Calculated properties

compound & symmetry & system & theory & remark & result \\
\hline
aminated monoclinic HfO$_{2}$(001) with 3.8 bridging NH$_{2}$ and 3.8 bridging OH per nm² & - & band of the bend of OH bonded to two Hf (the higher in wavenumber of 2 such; one mode per cell) at the reacting site before the step N-H* + SiMe3(NMe2) → N-SiMe3* + HNMe2, 1.1 nm² surface cell & rev-vdW-DF2 & such values missed their lab check in r2SCAN+rVV10 & vibrational frequency in the harmonic approximation 1197 cm⁻¹ \\
bare buckled-dimer Si(100)-p(2×2) surface & - & band of the bend of CH bonded to two C and Hf (the 2nd highest in wavenumber of 6 such; one mode per cell) at the reacting site after the step HfCp(NMe2)3 → Hf(C5H5)(NMe2)2* + NMe2*, 1.2 nm² surface cell & PBEsol & the product may have lower forms & vibrational frequency in the harmonic approximation 1231 cm⁻¹ \\
cubic Y2O3 & Ia-3 & Al on Y's site next to Al on Y's site, charge 0, C1 symmetry, local vibrational mode: the 2nd highest of 3, mainly a stretch of O-Al & HSE06 at r²SCAN's lattice & its lab check passed, but had no case like this; the structure may be metastable in r2SCAN; may lie within the host's longitudinal optical band & vibrational frequency in the harmonic approximation 644 cm⁻¹ \\
β-Si$_{3}$N$_{4}$(0001) functionalized with NH$_{2}$ at 6.0/nm² and NH at 6.0/nm² & - & band of the C-H stretch of CH3 bonded to N (mixed with the symmetric C-H stretch of CH3 bonded to N; the lower in wavenumber of 2 such; one mode per cell) at the reacting site before the step N-Hf(NH2)(NMe2)2* + NH3 → N-Hf(NH2)2(NMe2)* + HNMe2 (earlier: Hf(NMe2)4 binds at N-H and loses NMe2 as HNMe2, then NH3 replaces the grafted group's NMe2 with NH2, releasing HNMe2), 1.5 nm² surface cell & rev-vdW-DF2 & such values missed their lab check in r2SCAN+rVV10 & vibrational frequency in the harmonic approximation 2813 cm⁻¹ \\
bare Ir(111) & - & band of the antisymmetric C-H stretch of CH3 bonded to Si (4 modes per cell) at the reacting site after the step SiMe3* → SiMe2* + Me* (earlier: SiMe3(NMe2) dissociates at its bond to NMe2), 1.0 nm² cell & PBEsol & such values missed their lab check in r2SCAN+rVV10; the product may have lower forms & intensity-weighted mean harmonic frequency 2994 cm⁻¹ \\
HZO (HfZrO$_{4}$) & No. 7 & carbon-on-oxygen substitution next to a scandium-on-hafnium substitution, polar orthorhombic phase, Hf and Zr in alternate (001) planes, charge -1, at a 3-fold site of O, C1 symmetry, local vibrational mode: the only one, mainly a stretch of O-C & r2SCAN & its lab check passed, but had no case like this; may lie within the host's longitudinal optical band & vibrational frequency in the harmonic approximation 811 cm⁻¹; harmonic frequency with ¹³C substituted for ¹²C at the defect C atom 792 cm⁻¹; harmonic LVM frequency with one ¹⁶O located 1.52 Å from the defect C replaced by ¹⁸O 801 cm⁻¹ \\
zinc blende boron arsenide & - & carbon-on-arsenic substitution next to the hydrogen interstitial, charge -1, C3v symmetry, local vibrational mode: the 4th highest of 7 found about its light atoms, mostly of atoms other than the defect's H and C, 2-fold degenerate, in a phonon gap & r2SCAN & its lab check passed, but had no case like this; further local modes may be missing & vibrational frequency in the harmonic approximation 597 cm⁻¹ \\
rutile GeO2 & P42/mnm & N on O's site next to N on O's site, charge +2, C1 symmetry, local vibrational mode: the only one found about its light atoms, mainly a stretch of N-N & HSE06 at r²SCAN's lattice & its lab check passed, but had no case like this & vibrational frequency in the harmonic approximation 1713 cm⁻¹ \\
bare hexagonal La$_{2}$O$_{3}$(0001) & - & band of the antisymmetric C-H stretch of CH3 bonded to N (the higher in wavenumber of 2 such; one mode per cell) at the reacting site after the step SiMe3(NMe2) → SiMe3* + NMe2*, 1.2 nm² surface cell & rev-vdW-DF2 & such values missed their lab check in r2SCAN+rVV10; the product may have lower forms & vibrational frequency in the harmonic approximation 2938 cm⁻¹ \\
bare Mo(110) & - & band of the bend of CH bonded to two C and Co (mixed with the C-C stretch of CH bonded to two C and Co; the 3rd highest in wavenumber of 6 such; 2 modes per cell) at the reacting site after the step CoCp(CO)2 → Co(C5H5)(CO)* + CO*, 1.1 nm² cell & rev-vdW-DF2 & such values missed their lab check in r2SCAN+rVV10; the product may have lower forms & intensity-weighted mean harmonic frequency 1034 cm⁻¹ \\
hydroxylated (101) face of α-cristobalite SiO$_{2}$ with 4.9 OH nm⁻² present as single silanols & - & band of the Si-O stretch of OH bonded to Si (mixed with the motion of the slab's own bonds; 4 modes per cell) at the reacting site after the step O-H* + SiMe3Cl → O-SiMe2Cl* + CH4, 1.6 nm² surface cell & r²SCAN+rVV10 & such values missed their lab check in r2SCAN+rVV10; the product may have lower forms & intensity-weighted mean harmonic frequency 971 cm⁻¹; harmonic vibrational frequency upon H-to-D isotopic substitution 943 cm⁻¹ \\
uncovered (110) face of tungsten & - & band of the up-and-down vibration of H bonded to three W (mixed with the in-plane vibration of H bonded to three W; one mode per cell) at the reacting site after the step aniline → NHPh* + H* (aniline dissociates at a bond to H), 1.1 nm² surface cell & PBEsol & such values missed their lab check in r2SCAN+rVV10; the product may have lower forms & vibrational frequency in the harmonic approximation 1364 cm⁻¹ \\